[r2SCAN meta-GGA] monoclinic Ag₂Ru₂O₇ in C2/m: nearest neighbours (Ru–O) = 1.76 Å, nearest neighbours (Ag–O) = 2.30 Å
[r2SCAN+rVV10] monoclinic AgBSe₂ in C2/c: nearest neighbours (B–Se) = 2.07 Å, nearest neighbours (Ag–Se) = 2.63 Å
[r2SCAN meta-GGA] ScSbO4 in Cmmm: nearest neighbours (Sb–O) = 1.95 Å, nearest neighbours (Sc–O) = 2.07 Å
[r2SCAN meta-GGA] pyrite platinum pernitride: nearest neighbours (N–N) = 1.42 Å, nearest neighbours (Pt–N) = 2.08 Å
[r2SCAN+rVV10] rock-salt scandium bismuthide in Fm-3m: nearest neighbours (Sc–Bi) = 2.99 Å
[r2SCAN meta-GGA] AuAl in Pnma: nearest neighbours (Au–Al) = 2.59 Å
[r2SCAN+U] ludwigite-type Ni₂GaO₂(BO₃): nearest neighbours (B–O) = 1.37 Å, nearest neighbours (Ga–O) = 1.93 Å, nearest neighbours (Ni–O) = 1.97 Å
[r2SCAN+rVV10] rhombohedral KYS₂ in R-3m: nearest neighbours (Y–S) = 2.76 Å, nearest neighbours (K–S) = 3.16 Å
[r2SCAN meta-GGA] monoclinic MgZn₂(AsO₄)₂ in P2₁/c: nearest neighbours (As–O) = 1.68 Å, nearest neighbours (Zn–O) = 1.96 Å, nearest neighbours (Mg–O) = 2.02 Å
[r2SCAN meta-GGA] monoclinic lithium stannate: nearest neighbours (Sn–O) = 2.07 Å, nearest neighbours (Li–O) = 2.11 Å
[r2SCAN+rVV10] RbPrSe2 in R-3m: nearest neighbours (Pr–Se) = 3.00 Å, nearest neighbours (Rb–Se) = 3.44 Å
[r2SCAN meta-GGA] trigonal Ca₅Ta₄O₁₅ in P-3c1: nearest neighbours (Ta–O) = 1.88 Å, nearest neighbours (Ca–O) = 2.34 Å
[r2SCAN meta-GGA] orthorhombic PrRhC₂ in Amm2: nearest neighbours (C–C) = 1.34 Å, nearest neighbours (Rh–C) = 2.10 Å, nearest neighbours (Pr–C) = 2.81 Å
[r2SCAN+rVV10] tetragonal KCdAs in P4/nmm: nearest neighbours (Cd–As) = 2.80 Å, nearest neighbours (K–As) = 3.40 Å
[r2SCAN meta-GGA] tetragonal Sc₂O in I4₁/amd: nearest neighbours (Sc–O) = 2.19 Å
[r2SCAN meta-GGA] euclase (BeAlSiO₄(OH)): nearest neighbours (H–O) = 0.97 Å, nearest neighbours (Be–O) = 1.61 Å, nearest neighbours (Si–O) = 1.63 Å, nearest neighbours (Al–O) = 1.85 Å